Calculated properties

Compound  Space group  System  Functional  Remark  Result
monoclinic hafnia  -  interstitial B, total magnetic moment 0 μB for q = +3 and 1 μB for q = +2, metastable configuration at q = +2  HISS  one charge is never the lowest (negative U); such values missed their lab check  vertical photoionisation energy for electron release from charge state +2 2.09 eV
c-silicon  -  interstitial Co, M_tot = 2 μ_B at q = +1, M_tot = 1 μ_B at q = 0  HISS  the spin is unsure; a lower electronic state was found; one charge would lose its carrier to a band; such values missed their lab check  vertical photoionisation energy for electron release from charge state 0 0.14 eV; vertical luminescence energy for valence-band hole capture, initial defect charge 0 1.28 eV
monoclinic gallium(III) oxide  -  vacancy–vacancy defect pair (v_{O}–v_{O}), first O site 3-coordinate by Ga, mean 1.91 Å, second O site 3-coordinate by Ga, mean 1.87 Å, spin-only moments 1 μB (charge +3) and 0 μB (charge +2), charge +3 in a higher-lying local minimum  HSE06 hybrid DFT  one charge is never the lowest (negative U); the pair isn't bound at some charges; the host also self-traps holes; such energies were too low in their lab check  optical ionization energy (vertical) for hole detrapping from charge +3 2.37 eV
baddeleyite (zirconium dioxide)  -  Re substitutional on Zr, M_tot = 1 μ_B at q = -4, M_tot = 0 μ_B at q = -5  r2SCAN meta-GGA  one charge is never the lowest (negative U); such energies were too low in their lab check  vertical photoionisation energy for electron release from charge state -5 0.77 eV
β-silicon nitride  P6_3/m  Hg substitutional on Si, M_tot = 1 μ_B at q = -3, M_tot = 0 μ_B at q = -4  r2SCAN meta-GGA  it has rearranged away from the named sites; one charge is never the lowest (negative U); an unsure charge correction; such energies were too low in their lab check  vertical photoionisation energy for electron release from charge state -4 1.76 eV; vertical luminescence energy for valence-band hole capture, initial defect charge -4 3.23 eV
wurtzite gallium nitride  -  Si–vacancy defect pair (Si_{Ga}–v_{N}), M_tot = 1 μ_B at q = +1, M_tot = 0 μ_B at q = 0  DD-r²SCAN  the pair isn't bound at some charges; such values missed their lab check  vertical photoionisation energy for electron release from charge state 0 1.55 eV; vertical luminescence energy for valence-band hole capture, initial defect charge 0 2.14 eV
zincblende indium phosphide  F-43m  Ir substitutional on In, M_tot = 2 μ_B at q = 0, M_tot = 3 μ_B at q = -1  r2SCAN meta-GGA  the spin is unsure; such energies were too low in their lab check  vertical photoionisation energy for electron release from charge state -1 0.31 eV; vertical luminescence energy for valence-band hole capture, initial defect charge -1 0.72 eV; optical ionization energy (vertical) for hole detrapping from charge 0 1.01 eV
alpha-quartz silica  P3_221  P substitutional on Si, total magnetic moment 1 μB for q = 0 and 0 μB for q = -1, metastable configuration at q = -1  r2SCAN meta-GGA  one charge is never the lowest (negative U); such energies were too low in their lab check  vertical photoionisation energy for electron release from charge state -1 3.72 eV; vertical luminescence energy for valence-band hole capture, initial defect charge -1 2.88 eV
bixbyite In2O3  Ia-3  Al on In's site, on the In site with 6 O neighbours at a mean 2.19 Å, net spin 1 μB at charge +1 and 0 μB at charge 0, in a metastable form at charge 0  HISS  the host also self-traps holes; such values missed their lab check  optical ionization energy (vertical) for hole detrapping from charge +1 2.64 eV
4H-silicon carbide  -  interstitial Co, total magnetic moment 2 μB for q = +1 and 1 μB for q = 0, metastable configuration at q = 0  r2SCAN meta-GGA  one charge is never the lowest (negative U); such energies were too low in their lab check  vertical photoionisation energy for electron release from charge state 0 1.81 eV; vertical luminescence energy for valence-band hole capture, initial defect charge 0 0.79 eV
wurtzite zinc oxide  P6_3mc  missing O atom, M_tot = 0 μ_B at q = +2, M_tot = 1 μ_B at q = +1  DD-r²SCAN  one charge is never the lowest (negative U); such values missed their lab check  vertical photoionisation energy for electron release from charge state +1 2.20 eV; vertical luminescence energy for valence-band hole capture, initial defect charge +1 1.15 eV
α-Al2O3  R-3c  Ir on Al's site, net spin 2 μB at charge -2 and 1 μB at charge -3  HISS  one charge is never the lowest (negative U); the spin is unsure; a lower electronic state was found; such values missed their lab check  vertical photoionisation energy for electron release from charge state -3 4.16 eV; vertical luminescence energy for valence-band hole capture, initial defect charge -3 5.29 eV
InGaZnO4  P2/m  vacancy of O, with its cations ordered, on the O site with 3 In + 1 Zn neighbours at a mean 2.12 Å, net spin 0 μB at charge +2 and 1 μB at charge +1, in a metastable form at charge +2  DD-r²SCAN  one charge is never the lowest (negative U); such values missed their lab check  vertical photoionisation energy for electron release from charge state +1 1.95 eV; vertical luminescence energy for valence-band hole capture, initial defect charge +1 2.13 eV